DFT results

We ran r²SCAN+rVV10 on W(NtBu)2(NMe2)2 adsorbed on a free monolayer of MoS2 (molecular adsorption, coverage 0.72 nm⁻²) and found that its d_min(H_ads···S_surf), nonbonded is 2.87 angstrom.